r2SCAN run on ferroelectric LiO3Ta [R3c, #161], evaluated at temperature T = 600 K finished: lattice thermal conductivity (a) = 3.0 W/(m K), lattice thermal conductivity (b) = 3.0 W/(m K), lattice thermal conductivity (c) = 4.0 W/(m K)
r2SCAN run on YMg2Cr3S8 [R-3m], at 300 K finished: lattice thermal conductivity = 12 W/(m K), isotopically pure lattice thermal conductivity = 12 W/(m K), lattice thermal conductivity in 100 nm grains = 5.9 W/(m K), lattice thermal diffusivity = 6.4 mm²/s, isochoric heat capacity = 1.81 MJ/(m³ K), heat capacity weighted anharmonic linewidth percent of frequency = 0.68
r2SCAN run on Al3Cu2 [P-3m1, #164], evaluated at temperature T = 600 K (remark: metallic, and in good metals electrons carry most of the heat; by r2SCAN, their part is 110 W/(m K) at 300 K; the lattice part leaves out scattering by electrons, so may be too high) finished: lattice thermal conductivity (a) = 3.3 W/(m K), lattice thermal conductivity (b) = 3.3 W/(m K), lattice thermal conductivity (c) = 3.6 W/(m K)
r2SCAN run on O5S2Tb2Ti2 [I4/mmm, #139], evaluated at temperature T = 300 K finished: lattice thermal conductivity (a) = 8.5 W/(m K), lattice thermal conductivity (b) = 8.5 W/(m K), lattice thermal conductivity (c) = 3.7 W/(m K)
r2SCAN+U run on LiFeGe2O6 [C2/c], at 300 K finished: lattice thermal conductivity (a) = 4.7 W/(m K), lattice thermal conductivity (b) = 4.8 W/(m K), lattice thermal conductivity (c) = 7.7 W/(m K)
r2SCAN run on monoclinic double perovskite HoO6SbSr2, evaluated at temperature T = 300 K finished: lattice thermal conductivity (a) = 3.4 W/(m K), lattice thermal conductivity (b) = 3.5 W/(m K), lattice thermal conductivity (c) = 3.5 W/(m K)
r2SCAN run on Cd2CuGaS4 [Cm, #8], evaluated at temperature T = 300 K finished: lattice thermal conductivity = 2.4 W/(m K), isotopically pure lattice thermal conductivity = 2.5 W/(m K), lattice thermal conductivity in 100 nm grains = 1.5 W/(m K), lattice thermal diffusivity = 1.4 mm²/s, isochoric heat capacity = 1.74 MJ/(m³ K), heat capacity weighted anharmonic linewidth percent of frequency = 4.3
r2SCAN run on BeCe3CrS7 [P63, #173], evaluated at temperature T = 300 K finished: lattice thermal conductivity = 2.4 W/(m K), isotopically pure lattice thermal conductivity = 2.5 W/(m K), lattice thermal conductivity in 100 nm grains = 1.6 W/(m K), lattice thermal diffusivity = 1.4 mm²/s, isochoric heat capacity = 1.71 MJ/(m³ K), heat capacity weighted anharmonic linewidth percent of frequency = 1.6
r2SCAN+rVV10 run on Cs3Se6Sr2U [C2/m, #12], evaluated at temperature T = 300 K finished: lattice thermal conductivity (a) = 1.5 W/(m K), lattice thermal conductivity (b) = 1.3 W/(m K), lattice thermal conductivity (c) = 1.2 W/(m K)
r2SCAN run on BCu2GaS4 [I-4, #82], evaluated at temperature T = 600 K finished: lattice thermal conductivity (a) = 3.1 W/(m K), lattice thermal conductivity (b) = 3.1 W/(m K), lattice thermal conductivity (c) = 3.3 W/(m K)
r2SCAN run on AlInO3 [R-3, #148], evaluated at temperature T = 600 K finished: lattice thermal conductivity = 6.0 W/(m K), isotopically pure lattice thermal conductivity = 6.0 W/(m K), lattice thermal conductivity in 100 nm grains = 4.3 W/(m K), lattice thermal diffusivity = 1.7 mm²/s, isochoric heat capacity = 3.60 MJ/(m³ K), heat capacity weighted anharmonic linewidth percent of frequency = 3.1
r2SCAN+rVV10 run on half-Heusler BiCePt, evaluated at temperature T = 600 K finished: lattice thermal conductivity = 1.4 W/(m K), isotopically pure lattice thermal conductivity = 1.4 W/(m K), lattice thermal conductivity in 100 nm grains = 1.1 W/(m K), lattice thermal diffusivity = 0.88 mm²/s, isochoric heat capacity = 1.55 MJ/(m³ K), heat capacity weighted anharmonic linewidth percent of frequency = 3.1
r2SCAN run on Ca3N3Nb [Cmcm, #63], evaluated at temperature T = 600 K finished: lattice thermal conductivity = 3.2 W/(m K), isotopically pure lattice thermal conductivity = 3.2 W/(m K), lattice thermal conductivity in 100 nm grains = 2.5 W/(m K), lattice thermal diffusivity = 1.4 mm²/s, isochoric heat capacity = 2.30 MJ/(m³ K), heat capacity weighted anharmonic linewidth percent of frequency = 4.5
r2SCAN run on Sr3SbBO3 [P63/mmc], at 300 K finished: lattice thermal conductivity (a) = 3.0 W/(m K), lattice thermal conductivity (b) = 3.0 W/(m K), lattice thermal conductivity (c) = 2.9 W/(m K)
r2SCAN+rVV10 run on MgSrTe2 [R-3m, #166], evaluated at temperature T = 300 K finished: lattice thermal conductivity = 2.3 W/(m K), isotopically pure lattice thermal conductivity = 2.3 W/(m K), lattice thermal conductivity in 100 nm grains = 1.8 W/(m K), lattice thermal diffusivity = 1.8 mm²/s, isochoric heat capacity = 1.29 MJ/(m³ K), heat capacity weighted anharmonic linewidth percent of frequency = 4.7
r2SCAN run on CdO6Pt3 [Cmmm, #65], evaluated at temperature T = 600 K finished: lattice thermal conductivity (a) = 17 W/(m K), lattice thermal conductivity (b) = 15 W/(m K), lattice thermal conductivity (c) = 22 W/(m K)